Relaxed structures from a DFT study of Ir on Ru's site at the coherent twin boundary on (111) in Ru (Fm-3m)

They can include metastable forms and reference structures, such as a clean host or a free molecule. Learned potentials proposed many of the starting structures, and made any amorphous part.

A guest at one site (IrRu191), relaxed in r2SCAN:
192
Lattice="8.0305 -4.6364 0 0 9.2729 0 0 0 34.8831" pbc="T T T"
Ru 4.015 -2.318 0.039
Ru 6.692 -2.318 0.039
Ru -0.001 0 0.041
Ru 2.677 0 0.04
Ru 5.354 0 0.041
Ru 1.338 2.318 0.04
Ru 4.016 2.318 0.04
Ru 6.692 2.318 0.039
Ru 0 4.636 0.039
Ru 2.677 4.637 0.041
Ru 5.354 4.636 0.039
Ru 1.339 6.955 0.039
Ru 5.354 -3.091 2.23
Ru 1.339 -0.773 2.23
Ru 4.015 -0.773 2.23
Ru 6.69 -0.771 2.227
Ru 0 1.546 2.23
Ru 2.677 1.545 2.23
Ru 5.354 1.546 2.23
Ru 1.338 3.864 2.23
Ru 4.016 3.864 2.23
Ru 6.695 3.865 2.227
Ru 0 6.182 2.23
Ru 2.677 6.179 2.227
Ru 2.677 -1.543 4.4
Ru 5.355 -1.547 4.396
Ru 1.338 0.772 4.396
Ru 4.016 0.772 4.396
Ru 6.694 0.773 4.396
Ru 0.002 3.09 4.4
Ru 2.677 3.091 4.396
Ru 5.352 3.09 4.4
Ru 8.03 3.09 4.396
Ru 1.338 5.411 4.396
Ru 4.016 5.411 4.396
Ru 6.69 5.409 4.396
Ru 4.014 -2.317 6.623
Ru 6.694 -2.318 6.623
Ru 2.677 -0.011 6.608
Ru 5.358 -0.003 6.62
Ru 1.329 2.324 6.608
Ru 4.025 2.324 6.608
Ru 6.69 2.318 6.623
Ru 0.001 4.635 6.623
Ru 2.677 4.642 6.62
Ru 5.353 4.635 6.623
Ru 8.026 4.634 6.62
Ru 1.34 6.956 6.623
Ru 5.354 -3.091 8.762
Ru 8.027 -3.09 8.762
Ru 4.017 -0.776 8.762
Ru 6.692 -0.773 8.762
Ir 2.677 1.545 8.762
Ru 5.358 1.546 8.762
Ru 1.336 3.867 8.762
Ru 4.018 3.867 8.762
Ru 6.692 3.864 8.762
Ru 0 6.182 8.762
Ru 2.677 6.182 8.762
Ru 1.337 8.496 8.762
Ru 4.014 -2.317 10.901
Ru 6.694 -2.318 10.901
Ru 2.677 -0.011 10.915
Ru 5.358 -0.003 10.903
Ru 1.329 2.324 10.915
Ru 4.025 2.324 10.915
Ru 6.69 2.318 10.901
Ru 0.001 4.635 10.901
Ru 2.677 4.642 10.903
Ru 5.353 4.635 10.901
Ru 8.026 4.634 10.903
Ru 1.34 6.956 10.901
Ru 2.677 -1.543 13.123
Ru 5.355 -1.547 13.127
Ru 1.338 0.772 13.127
Ru 4.016 0.772 13.127
Ru 6.694 0.773 13.127
Ru 0.002 3.09 13.123
Ru 2.677 3.091 13.127
Ru 5.352 3.09 13.123
Ru 8.03 3.09 13.127
Ru 1.338 5.411 13.127
Ru 4.016 5.411 13.127
Ru 6.69 5.409 13.127
Ru 5.354 -3.091 15.293
Ru 1.339 -0.773 15.293
Ru 4.015 -0.773 15.293
Ru 6.69 -0.771 15.296
Ru 0 1.546 15.293
Ru 2.677 1.545 15.293
Ru 5.354 1.546 15.293
Ru 1.338 3.864 15.293
Ru 4.016 3.864 15.293
Ru 6.695 3.865 15.296
Ru 0 6.182 15.293
Ru 2.677 6.179 15.296
Ru 4.015 -2.318 17.485
Ru 6.692 -2.318 17.485
Ru -0.001 0 17.482
Ru 2.677 0 17.484
Ru 5.354 0 17.482
Ru 1.338 2.318 17.484
Ru 4.016 2.318 17.484
Ru 6.692 2.318 17.485
Ru 0 4.636 17.485
Ru 2.677 4.637 17.482
Ru 5.354 4.636 17.485
Ru 1.339 6.955 17.485
Ru 6.692 -3.864 19.675
Ru 2.677 -1.545 19.674
Ru 5.354 -1.545 19.675
Ru 1.339 0.773 19.674
Ru 4.015 0.773 19.674
Ru 6.692 0.773 19.675
Ru 0 3.091 19.674
Ru 2.677 3.09 19.674
Ru 5.354 3.091 19.674
Ru 1.338 5.409 19.675
Ru 4.015 5.409 19.675
Ru 0 7.728 19.675
Ru 5.354 -3.091 21.84
Ru 1.338 -0.773 21.84
Ru 4.015 -0.773 21.84
Ru 6.692 -0.773 21.84
Ru 0 1.545 21.84
Ru 2.677 1.545 21.84
Ru 5.354 1.545 21.84
Ru 1.339 3.864 21.84
Ru 4.015 3.864 21.84
Ru 6.692 3.864 21.84
Ru 0 6.182 21.84
Ru 2.677 6.182 21.84
Ru 4.015 -2.318 24.066
Ru 6.692 -2.318 24.066
Ru 0 0 24.066
Ru 2.677 0 24.066
Ru 5.354 0 24.066
Ru 1.339 2.318 24.066
Ru 4.015 2.318 24.066
Ru 6.692 2.318 24.066
Ru 0 4.637 24.066
Ru 2.677 4.636 24.066
Ru 5.354 4.637 24.066
Ru 1.338 6.955 24.066
Ru 6.692 -3.864 26.203
Ru 2.677 -1.546 26.203
Ru 5.354 -1.545 26.203
Ru 1.338 0.773 26.203
Ru 4.015 0.773 26.203
Ru 6.692 0.773 26.203
Ru 0 3.091 26.203
Ru 2.677 3.091 26.203
Ru 5.354 3.091 26.203
Ru 1.338 5.409 26.203
Ru 4.015 5.409 26.203
Ru 0 7.727 26.203
Ru 4.015 -2.318 28.341
Ru 6.692 -2.318 28.341
Ru 0 0 28.341
Ru 2.677 0 28.34
Ru 5.354 0 28.341
Ru 1.339 2.318 28.34
Ru 4.015 2.318 28.34
Ru 6.692 2.318 28.341
Ru 0 4.637 28.341
Ru 2.677 4.636 28.341
Ru 5.354 4.637 28.341
Ru 1.338 6.955 28.341
Ru 5.354 -3.091 30.566
Ru 1.338 -0.773 30.566
Ru 4.015 -0.773 30.566
Ru 6.692 -0.773 30.566
Ru 0 1.545 30.566
Ru 2.677 1.545 30.566
Ru 5.354 1.545 30.566
Ru 1.339 3.864 30.566
Ru 4.015 3.864 30.566
Ru 6.692 3.864 30.566
Ru 0 6.182 30.566
Ru 2.677 6.182 30.566
Ru 6.692 -3.864 32.732
Ru 2.677 -1.545 32.732
Ru 5.354 -1.545 32.732
Ru 1.339 0.773 32.732
Ru 4.015 0.773 32.732
Ru 6.692 0.773 32.732
Ru 0 3.091 32.732
Ru 2.677 3.09 32.732
Ru 5.354 3.091 32.732
Ru 1.338 5.409 32.732
Ru 4.015 5.409 32.732
Ru 0 7.728 32.732

A guest at one site (IrRu191), relaxed in r2SCAN:
192
Lattice="8.0305 -4.6364 0 0 9.2729 0 0 0 34.8831" pbc="T T T"
Ru 4.014 -2.318 0.037
Ru 6.692 -2.318 0.039
Ru 0 0 0.04
Ru 2.677 0 0.039
Ru 5.354 0 0.039
Ru 1.339 2.318 0.039
Ru 4.016 2.319 0.037
Ru 6.692 2.318 0.039
Ru 0 4.635 0.037
Ru 2.677 4.636 0.039
Ru 5.354 4.637 0.039
Ru 1.338 6.954 0.039
Ru 5.354 -3.091 2.231
Ru 1.339 -0.773 2.232
Ru 4.016 -0.772 2.229
Ru 6.692 -0.773 2.229
Ru 0 1.546 2.232
Ru 2.677 1.545 2.231
Ru 5.354 1.545 2.229
Ru 1.339 3.864 2.229
Ru 4.015 3.864 2.229
Ru 6.692 3.863 2.232
Ru 0 6.182 2.231
Ru 2.677 6.181 2.229
Ru 6.688 -3.861 4.391
Ru 2.68 -1.547 4.397
Ru 5.355 -1.546 4.397
Ru 1.342 0.775 4.391
Ru 4.014 0.772 4.397
Ru 6.692 0.774 4.397
Ru 0 3.095 4.397
Ru 2.676 3.091 4.397
Ru 5.35 3.089 4.397
Ru 1.339 5.41 4.397
Ru 4.016 5.409 4.397
Ru 0 7.723 4.391
Ru 4.015 -2.318 6.624
Ru 6.688 -2.308 6.623
Ir 0 0 6.609
Ru 2.688 -0.002 6.623
Ru 5.354 0 6.626
Ru 1.342 2.328 6.623
Ru 4.016 2.319 6.624
Ru 6.685 2.31 6.623
Ru 0 4.636 6.624
Ru 2.677 4.636 6.626
Ru 5.343 4.635 6.623
Ru 1.345 6.946 6.623
Ru 5.353 -3.09 8.764
Ru 1.341 -0.774 8.768
Ru 4.015 -0.772 8.763
Ru 6.692 -0.773 8.763
Ru 0 1.548 8.768
Ru 2.678 1.546 8.764
Ru 5.354 1.545 8.763
Ru 1.339 3.864 8.763
Ru 4.015 3.864 8.763
Ru 6.69 3.862 8.768
Ru 0 6.181 8.764
Ru 2.677 6.182 8.763
Ru 4.015 -2.318 10.9
Ru 6.694 -2.317 10.901
Ru 0 0 10.906
Ru 2.677 -0.002 10.901
Ru 5.354 0 10.901
Ru 1.336 2.319 10.901
Ru 4.015 2.318 10.9
Ru 6.69 2.32 10.901
Ru 0 4.637 10.9
Ru 2.677 4.636 10.901
Ru 5.354 4.634 10.901
Ru 1.34 6.956 10.901
Ru 6.691 -3.863 13.127
Ru 2.677 -1.545 13.126
Ru 5.353 -1.546 13.127
Ru 1.339 0.773 13.127
Ru 4.015 0.773 13.127
Ru 6.692 0.772 13.127
Ru 0 3.091 13.126
Ru 2.677 3.091 13.127
Ru 5.354 3.091 13.126
Ru 1.338 5.409 13.127
Ru 4.015 5.41 13.127
Ru 0 7.726 13.127
Ru 5.354 -3.091 15.293
Ru 1.338 -0.773 15.293
Ru 4.015 -0.773 15.293
Ru 6.692 -0.773 15.293
Ru 0 1.545 15.293
Ru 2.677 1.546 15.293
Ru 5.354 1.546 15.293
Ru 1.339 3.863 15.293
Ru 4.015 3.864 15.293
Ru 6.692 3.864 15.293
Ru 0 6.182 15.293
Ru 2.677 6.182 15.293
Ru 4.015 -2.318 17.484
Ru 6.692 -2.318 17.483
Ru 0 0 17.483
Ru 2.677 0 17.483
Ru 5.354 0 17.484
Ru 1.339 2.318 17.483
Ru 4.015 2.318 17.484
Ru 6.692 2.318 17.483
Ru 0 4.637 17.484
Ru 2.677 4.636 17.484
Ru 5.354 4.636 17.483
Ru 1.338 6.955 17.483
Ru 6.692 -3.864 19.675
Ru 2.677 -1.545 19.674
Ru 5.354 -1.546 19.674
Ru 1.338 0.773 19.675
Ru 4.015 0.773 19.674
Ru 6.692 0.773 19.674
Ru 0 3.091 19.674
Ru 2.677 3.091 19.674
Ru 5.354 3.091 19.674
Ru 1.338 5.409 19.674
Ru 4.015 5.409 19.674
Ru 0 7.728 19.675
Ru 5.354 -3.091 21.84
Ru 1.339 -0.773 21.84
Ru 4.015 -0.773 21.84
Ru 6.692 -0.773 21.84
Ru 0 1.546 21.84
Ru 2.677 1.545 21.84
Ru 5.354 1.545 21.84
Ru 1.338 3.864 21.84
Ru 4.015 3.864 21.84
Ru 6.692 3.864 21.84
Ru 0 6.182 21.84
Ru 2.677 6.182 21.84
Ru 4.015 -2.318 24.066
Ru 6.692 -2.318 24.066
Ru 0 0 24.066
Ru 2.677 0 24.066
Ru 5.354 0 24.066
Ru 1.338 2.318 24.066
Ru 4.015 2.318 24.066
Ru 6.692 2.318 24.066
Ru 0 4.637 24.066
Ru 2.677 4.636 24.066
Ru 5.354 4.636 24.066
Ru 1.338 6.955 24.066
Ru 6.692 -3.864 26.203
Ru 2.677 -1.545 26.203
Ru 5.354 -1.545 26.203
Ru 1.338 0.773 26.203
Ru 4.015 0.773 26.203
Ru 6.692 0.773 26.203
Ru 0 3.091 26.203
Ru 2.677 3.091 26.203
Ru 5.354 3.091 26.203
Ru 1.338 5.409 26.203
Ru 4.015 5.409 26.203
Ru 0 7.727 26.203
Ru 4.015 -2.318 28.34
Ru 6.692 -2.318 28.34
Ru 0 0 28.34
Ru 2.677 0 28.34
Ru 5.354 0 28.34
Ru 1.338 2.318 28.34
Ru 4.015 2.318 28.34
Ru 6.692 2.318 28.34
Ru 0 4.636 28.34
Ru 2.677 4.636 28.34
Ru 5.354 4.636 28.34
Ru 1.338 6.955 28.34
Ru 5.354 -3.091 30.566
Ru 1.338 -0.773 30.566
Ru 4.015 -0.773 30.566
Ru 6.692 -0.773 30.566
Ru 0 1.545 30.566
Ru 2.677 1.545 30.566
Ru 5.354 1.546 30.566
Ru 1.338 3.864 30.566
Ru 4.015 3.864 30.566
Ru 6.692 3.864 30.566
Ru 0 6.182 30.566
Ru 2.677 6.182 30.566
Ru 6.692 -3.864 32.732
Ru 2.677 -1.546 32.732
Ru 5.354 -1.546 32.731
Ru 1.338 0.773 32.732
Ru 4.015 0.773 32.731
Ru 6.692 0.773 32.731
Ru 0 3.091 32.732
Ru 2.677 3.091 32.731
Ru 5.354 3.091 32.732
Ru 1.338 5.409 32.731
Ru 4.015 5.409 32.731
Ru 0 7.727 32.732

A guest at one site (IrRu191), relaxed in r2SCAN:
192
Lattice="8.0305 -4.6364 0 0 9.2729 0 0 0 34.8831" pbc="T T T"
Ru 4.016 -2.32 0.039
Ru 6.694 -2.319 0.042
Ru 0 0 0.041
Ru 2.677 0 0.041
Ru 5.355 0 0.039
Ru 1.338 2.318 0.041
Ru 4.014 2.317 0.042
Ru 6.691 2.317 0.039
Ru -0.001 4.638 0.039
Ru 2.678 4.638 0.039
Ru 5.352 4.636 0.039
Ru 1.338 6.956 0.042
Ru 5.355 -3.092 2.231
Ru 8.025 -3.087 2.223
Ru 4.017 -0.774 2.231
Ru 6.693 -0.774 2.231
Ru 2.683 1.549 2.223
Ru 5.352 1.545 2.231
Ru 1.338 3.866 2.231
Ru 4.014 3.862 2.231
Ru 6.69 3.863 2.231
Ru 0 6.184 2.231
Ru 2.676 6.184 2.231
Ru 1.338 8.493 2.223
Ru 5.353 -1.545 4.398
Ru 8.025 -1.537 4.398
Ir 1.338 0.773 4.406
Ru 4.025 0.773 4.398
Ru 6.692 0.773 4.397
Ru 2.682 3.099 4.398
Ru 5.354 3.091 4.398
Ru 8.026 3.082 4.398
Ru 1.338 5.409 4.398
Ru 4.015 5.409 4.397
Ru 6.682 5.41 4.398
Ru 2.681 7.719 4.398
Ru 4.014 -2.318 6.625
Ru 6.69 -2.317 6.626
Ru 2.681 -0.003 6.631
Ru 5.353 0.001 6.625
Ru 1.338 2.323 6.631
Ru 4.017 2.319 6.626
Ru 6.693 2.319 6.625
Ru 0 4.635 6.625
Ru 2.677 4.635 6.625
Ru 5.355 4.637 6.625
Ru 8.026 4.634 6.631
Ru 1.338 6.952 6.626
Ru 5.353 -3.091 8.763
Ru 1.338 -0.773 8.762
Ru 4.016 -0.773 8.762
Ru 6.692 -0.773 8.763
Ru -0.001 1.546 8.762
Ru 2.677 1.546 8.762
Ru 5.354 1.545 8.763
Ru 1.338 3.865 8.762
Ru 4.015 3.864 8.763
Ru 6.691 3.863 8.762
Ru 0 6.182 8.763
Ru 2.677 6.182 8.763
Ru 4.015 -2.319 10.901
Ru 6.692 -2.318 10.9
Ru 0 0 10.9
Ru 2.677 0 10.9
Ru 5.354 0.001 10.901
Ru 1.338 2.318 10.9
Ru 4.015 2.318 10.9
Ru 6.693 2.318 10.901
Ru -0.001 4.636 10.901
Ru 2.678 4.636 10.901
Ru 5.353 4.637 10.901
Ru 1.338 6.955 10.9
Ru 6.692 -3.864 13.126
Ru 2.677 -1.545 13.126
Ru 5.353 -1.545 13.127
Ru 1.338 0.773 13.125
Ru 4.015 0.772 13.126
Ru 6.692 0.773 13.126
Ru 0 3.091 13.126
Ru 2.677 3.091 13.126
Ru 5.354 3.091 13.127
Ru 1.338 5.409 13.127
Ru 4.015 5.409 13.126
Ru 0 7.728 13.126
Ru 5.354 -3.091 15.292
Ru 1.338 -0.773 15.292
Ru 4.015 -0.773 15.292
Ru 6.692 -0.773 15.292
Ru 0 1.545 15.292
Ru 2.677 1.545 15.292
Ru 5.354 1.546 15.292
Ru 1.338 3.864 15.292
Ru 4.015 3.864 15.292
Ru 6.692 3.864 15.292
Ru 0 6.182 15.292
Ru 2.677 6.182 15.292
Ru 4.015 -2.318 17.483
Ru 6.692 -2.318 17.483
Ru 0 0 17.483
Ru 2.677 0 17.483
Ru 5.354 0 17.483
Ru 1.338 2.318 17.483
Ru 4.015 2.318 17.483
Ru 6.692 2.318 17.483
Ru 0 4.637 17.483
Ru 2.677 4.637 17.483
Ru 5.354 4.637 17.483
Ru 1.338 6.955 17.483
Ru 6.692 -3.864 19.674
Ru 2.677 -1.545 19.674
Ru 5.354 -1.545 19.674
Ru 1.338 0.773 19.673
Ru 4.015 0.773 19.674
Ru 6.692 0.773 19.674
Ru 0 3.091 19.674
Ru 2.677 3.091 19.674
Ru 5.354 3.091 19.674
Ru 1.338 5.409 19.674
Ru 4.015 5.409 19.674
Ru 0 7.727 19.674
Ru 5.354 -3.091 21.839
Ru 1.338 -0.773 21.839
Ru 4.015 -0.773 21.84
Ru 6.692 -0.773 21.839
Ru 0 1.545 21.839
Ru 2.677 1.545 21.839
Ru 5.354 1.545 21.839
Ru 1.338 3.864 21.84
Ru 4.015 3.864 21.839
Ru 6.692 3.864 21.84
Ru 0 6.182 21.839
Ru 2.677 6.182 21.839
Ru 4.015 -2.318 24.065
Ru 6.692 -2.318 24.065
Ru 0 0 24.065
Ru 2.677 0 24.065
Ru 5.354 0 24.065
Ru 1.338 2.318 24.065
Ru 4.015 2.318 24.065
Ru 6.692 2.318 24.065
Ru 0 4.636 24.065
Ru 2.677 4.636 24.065
Ru 5.354 4.636 24.065
Ru 1.338 6.955 24.065
Ru 6.692 -3.864 26.203
Ru 2.677 -1.546 26.203
Ru 5.354 -1.546 26.203
Ru 1.338 0.773 26.202
Ru 4.015 0.773 26.203
Ru 6.692 0.773 26.203
Ru 0 3.091 26.203
Ru 2.677 3.091 26.203
Ru 5.354 3.091 26.203
Ru 1.338 5.409 26.203
Ru 4.015 5.409 26.203
Ru 0 7.727 26.203
Ru 4.015 -2.318 28.34
Ru 6.692 -2.318 28.341
Ru 0 0 28.34
Ru 2.676 0 28.34
Ru 5.354 0 28.34
Ru 1.338 2.318 28.34
Ru 4.015 2.318 28.341
Ru 6.692 2.318 28.34
Ru 0 4.636 28.34
Ru 2.677 4.636 28.34
Ru 5.354 4.636 28.34
Ru 1.338 6.955 28.341
Ru 5.354 -3.091 30.565
Ru 1.338 -0.773 30.566
Ru 4.015 -0.773 30.567
Ru 6.692 -0.773 30.565
Ru 0 1.545 30.566
Ru 2.677 1.545 30.566
Ru 5.354 1.546 30.565
Ru 1.338 3.864 30.567
Ru 4.015 3.863 30.565
Ru 6.692 3.864 30.567
Ru 0 6.182 30.565
Ru 2.677 6.182 30.565
Ru 6.692 -3.863 32.732
Ru 2.677 -1.546 32.732
Ru 5.352 -1.545 32.729
Ru 1.338 0.773 32.732
Ru 4.015 0.773 32.732
Ru 6.692 0.773 32.733
Ru 0 3.091 32.732
Ru 2.677 3.091 32.732
Ru 5.355 3.092 32.729
Ru 1.338 5.407 32.729
Ru 4.015 5.409 32.733
Ru 0 7.727 32.732

A guest at one site (IrRu191), relaxed in r2SCAN:
192
Lattice="8.0305 -4.6364 0 0 9.2729 0 0 0 34.8831" pbc="T T T"
Ru 4.015 -2.317 0.04
Ru 6.694 -2.319 0.04
Ru 2.677 -0.006 0.033
Ru 5.356 -0.002 0.039
Ru 1.333 2.321 0.033
Ru 4.021 2.321 0.033
Ru 6.69 2.318 0.04
Ru 0.001 4.635 0.04
Ru 2.677 4.64 0.039
Ru 5.352 4.635 0.04
Ru 8.028 4.635 0.039
Ru 1.339 6.956 0.04
Ru 5.354 -3.091 2.232
Ru 8.021 -3.091 2.232
Ru 4.02 -0.781 2.232
Ru 6.692 -0.773 2.232
Ir 2.677 1.545 2.228
Ru 5.363 1.545 2.232
Ru 1.334 3.872 2.232
Ru 4.02 3.872 2.232
Ru 6.692 3.864 2.232
Ru 0 6.182 2.232
Ru 2.677 6.182 2.232
Ru 1.333 8.492 2.232
Ru 6.694 -3.863 4.399
Ru 5.352 -1.544 4.399
Ru 8.028 -1.544 4.399
Ru 1.332 0.769 4.407
Ru 4.022 0.769 4.407
Ru 6.69 0.773 4.399
Ru 2.677 3.098 4.407
Ru 5.357 3.093 4.399
Ru 1.339 5.407 4.399
Ru 4.014 5.407 4.399
Ru 0.001 7.729 4.399
Ru 2.677 7.724 4.399
Ru 4.016 -2.32 6.626
Ru 6.69 -2.318 6.626
Ru 0.002 0.001 6.623
Ru 2.677 0.001 6.624
Ru 5.352 0.001 6.623
Ru 1.339 2.318 6.624
Ru 4.015 2.318 6.624
Ru 6.694 2.318 6.626
Ru -0.001 4.638 6.626
Ru 2.677 4.635 6.623
Ru 5.354 4.638 6.626
Ru 1.337 6.953 6.626
Ru 5.354 -3.091 8.762
Ru 1.338 -0.773 8.763
Ru 4.016 -0.773 8.763
Ru 6.693 -0.773 8.764
Ru 0 1.545 8.763
Ru 2.677 1.545 8.762
Ru 5.354 1.545 8.763
Ru 1.339 3.864 8.763
Ru 4.015 3.864 8.763
Ru 6.692 3.863 8.764
Ru 0 6.182 8.762
Ru 2.677 6.183 8.764
Ru 4.015 -2.318 10.901
Ru 6.693 -2.318 10.901
Ru 0 0 10.899
Ru 2.677 0 10.9
Ru 5.354 0 10.899
Ru 1.338 2.318 10.9
Ru 4.016 2.318 10.9
Ru 6.691 2.319 10.901
Ru 0 4.636 10.901
Ru 2.677 4.637 10.899
Ru 5.354 4.636 10.901
Ru 1.339 6.955 10.901
Ru 6.692 -3.864 13.126
Ru 2.677 -1.545 13.126
Ru 5.354 -1.546 13.126
Ru 1.339 0.773 13.126
Ru 4.015 0.773 13.126
Ru 6.692 0.773 13.126
Ru 0 3.091 13.126
Ru 2.677 3.091 13.126
Ru 5.354 3.091 13.126
Ru 1.338 5.409 13.126
Ru 4.015 5.409 13.126
Ru 0 7.727 13.126
Ru 5.354 -3.091 15.292
Ru 1.338 -0.773 15.292
Ru 4.015 -0.773 15.292
Ru 6.692 -0.773 15.292
Ru 0 1.545 15.292
Ru 2.677 1.545 15.292
Ru 5.354 1.545 15.292
Ru 1.339 3.864 15.292
Ru 4.015 3.864 15.292
Ru 6.692 3.864 15.292
Ru 0 6.182 15.292
Ru 2.677 6.182 15.292
Ru 4.015 -2.318 17.483
Ru 6.692 -2.318 17.483
Ru 0 0 17.483
Ru 2.677 0 17.483
Ru 5.354 0 17.483
Ru 1.338 2.318 17.483
Ru 4.015 2.318 17.483
Ru 6.692 2.318 17.483
Ru 0 4.636 17.483
Ru 2.677 4.636 17.483
Ru 5.354 4.636 17.483
Ru 1.338 6.955 17.483
Ru 6.692 -3.864 19.673
Ru 2.677 -1.545 19.674
Ru 5.354 -1.545 19.673
Ru 1.338 0.773 19.674
Ru 4.015 0.773 19.674
Ru 6.692 0.773 19.673
Ru 0 3.091 19.674
Ru 2.677 3.091 19.674
Ru 5.354 3.091 19.674
Ru 1.338 5.409 19.673
Ru 4.015 5.409 19.673
Ru 0 7.727 19.673
Ru 5.354 -3.091 21.84
Ru 1.338 -0.773 21.839
Ru 4.015 -0.773 21.839
Ru 6.692 -0.773 21.839
Ru 0 1.546 21.839
Ru 2.677 1.545 21.839
Ru 5.354 1.546 21.839
Ru 1.338 3.864 21.839
Ru 4.015 3.864 21.839
Ru 6.692 3.864 21.839
Ru 0 6.182 21.84
Ru 2.677 6.182 21.839
Ru 4.015 -2.318 24.065
Ru 6.692 -2.318 24.065
Ru 0 0 24.065
Ru 2.677 0 24.065
Ru 5.354 0 24.065
Ru 1.339 2.318 24.065
Ru 4.015 2.318 24.065
Ru 6.692 2.318 24.065
Ru 0 4.637 24.065
Ru 2.677 4.636 24.065
Ru 5.354 4.637 24.065
Ru 1.338 6.954 24.065
Ru 6.692 -3.864 26.202
Ru 2.677 -1.545 26.203
Ru 5.354 -1.545 26.202
Ru 1.338 0.773 26.202
Ru 4.015 0.773 26.202
Ru 6.692 0.773 26.202
Ru 0 3.091 26.203
Ru 2.677 3.091 26.202
Ru 5.353 3.091 26.203
Ru 1.339 5.409 26.202
Ru 4.015 5.409 26.202
Ru 0 7.728 26.202
Ru 4.015 -2.318 28.339
Ru 6.692 -2.318 28.339
Ru 0 0 28.341
Ru 2.677 0 28.34
Ru 5.354 0 28.341
Ru 1.338 2.318 28.34
Ru 4.015 2.318 28.34
Ru 6.692 2.318 28.339
Ru 0 4.636 28.339
Ru 2.677 4.637 28.341
Ru 5.354 4.636 28.339
Ru 1.339 6.955 28.339
Ru 5.354 -3.091 30.566
Ru 1.339 -0.773 30.566
Ru 4.015 -0.773 30.566
Ru 6.691 -0.772 30.563
Ru 0 1.546 30.566
Ru 2.677 1.545 30.566
Ru 5.354 1.546 30.566
Ru 1.338 3.863 30.566
Ru 4.016 3.863 30.566
Ru 6.693 3.864 30.563
Ru 0 6.182 30.566
Ru 2.677 6.181 30.563
Ru 6.691 -3.864 32.731
Ru 2.677 -1.544 32.733
Ru 5.354 -1.546 32.731
Ru 1.338 0.773 32.733
Ru 4.015 0.773 32.733
Ru 6.693 0.773 32.731
Ru 0.001 3.09 32.733
Ru 2.677 3.091 32.733
Ru 5.353 3.09 32.733
Ru 1.338 5.41 32.731
Ru 4.016 5.41 32.731
Ru -0.001 7.727 32.731
